Computed values

crystal & symmetry & case & functional & average outward breathing displacement of the defect's nearest neighbours [Å] & maximum host-atom displacement [Å] \\
\hline
MoWSe$_{4}$ & P-3m1, No. 164 & W$_{\mathrm{Mo}}$ (q = 0) center, cell size N$_{atoms}$ = 36 & r2SCAN+D3(BJ) & 0.000 & 0.004 \\
LiH$_{2}$OBr & Cmcm, No. 63 & V$_{\mathrm{Li}}$ (q = 0) center (2-fold site), cell size N$_{atoms}$ = 40 & PBEsol & 0.195 & 0.212 \\
MgZnO$_{2}$ & Ima2, No. 46 & V$_{\mathrm{O}}$ (q = 0) center (next to 2 Mg and 2 Zn), cell size N$_{atoms}$ = 32 & PBEsol & -0.091 & 0.271 \\
GeSi$_{2}$N$_{4}$ & Pm, No. 6 & V$_{\mathrm{Si}}$ (q = 0) center (site 4 of 4), cell size N$_{atoms}$ = 28 & PBEsol & 0.069 & 0.202 \\
MgHfB$_{4}$ & Pmmm, No. 47 & V$_{\mathrm{B}}$ (q = 0) center (site 1 of 2), cell size N$_{atoms}$ = 24 & r²SCAN & 0.165 & 0.244 \\
HfZrTi$_{2}$N$_{4}$ & I-4m2, No. 119 & V$_{\mathrm{Ti}}$ (q = 0) center (site 1 of 2), cell size N$_{atoms}$ = 32 & PBE & 0.095 & 0.102 \\
HfTiTa2Si8 & Pm & neutral Si vacancy (site 5 of 8), 24-atom cell & r²SCAN & -0.076 & 0.396 \\
Ga$_{2}$Al$_{2}$P$_{3}$As & Pmm2, No. 25 & Ga$_{\mathrm{Al}}$ (q = 0) center, cell size N$_{atoms}$ = 32 & PBE & 0.006 & 0.009 \\
In$_{2}$GaAl$_{3}$N$_{6}$ & P3m1, No. 156 & V$_{\mathrm{In}}$ (q = 0) center (site 2 of 2), cell size N$_{atoms}$ = 36 & PBE & 0.037 & 0.177 \\
W$_{2}$Mo$_{2}$Se$_{3}$Te$_{5}$ & P3m1, No. 156 & V$_{\mathrm{Te}}$ (q = 0) center (site 5 of 5), cell size N$_{atoms}$ = 36 & rev-vdW-DF2 & -0.216 & 0.256 \\
GaAl$_{5}$N$_{6}$ & P31m, No. 157 & Ga$_{\mathrm{N}}$ (q = 0) center (site 1 of 3), cell size N$_{atoms}$ = 36 & PBE & 0.347 & 0.565 \\
GaAlO3 & R32 & neutral O vacancy (site 2 of 2), 40-atom cell & PBE & -0.096 & 0.339 \\
Ti4H5 & P-42m & neutral H vacancy (site 1 of 3), 36-atom cell & PBE & -0.043 & 0.084 \\
Ga$_{2}$AsSb & P3m1, No. 156 & V$_{\mathrm{As}}$ (q = 0) center, cell size N$_{atoms}$ = 36 & PBE & -0.659 & 2.544 \\
SrCaGe & Pnma, No. 62 & V$_{\mathrm{Ca}}$ (q = 0) center, cell size N$_{atoms}$ = 24 & PBE & 0.123 & 0.328 \\
Ge$_{7}$Si$_{3}$ & R3m, No. 160 & V$_{\mathrm{Ge}}$ (q = 0) center (site 3 of 7), cell size N$_{atoms}$ = 30 & PBEsol & -0.380 & 0.465 \\